compound, symmetry, case, theory, remark, result
GeIn2O6Pt, "R3, rhombohedral", +2.4% strain applied along the [0001] axis, HISS+SOC, -, calculated band gap Eg 1.19 eV
strontium orthostannate, "P42/ncm, tetragonal", +1% strain applied along the [001] axis, PET-OMAD-S+D3(BJ) (machine-learned potential), -, "strain energy Es 0.680 meV per atom; σ (uniaxial, tension positive) 1.530 GPa"
PtSe6SnZr, "P3m1, trigonal", -, DFT (LDA), -, DOS near EF (about ±0.2 eV) 0.132 states/eV per atom
C4H5N3S, "P-1, triclinic", -, r²SCAN+D3(BJ), -, effective mass of electrons 1.91 mₑ
C6H2F4O2, P21/c, +1% biaxial strain in the (010) plane, PET-MAD-S 1.6+D3(BJ) (machine-learned potential), -, V/N 10.6 Å³/atom
FePt5, "C2/m, monoclinic", +1% (100) biaxial strain, DFT-PBEsol, -, cell parameter a 11.85 Å; unit-cell parameter b 2.763 Å; c 5.533 Å; crystal density 19.45 g/cm^3; mean nearest-neighbour (NN) spacing 2.692 Å; shortest Fe nearest-neighbour distance 2.676 Å
CH4As2Te, "P21/c, monoclinic", -, r²SCAN+D3(BJ), without LO-TO splitting, top zone-centre optical mode 2197 1/cm
CuTaTe2, "P21/m, monoclinic", -, DFT (r2SCAN), -, heat of formation -0.29 eV per atom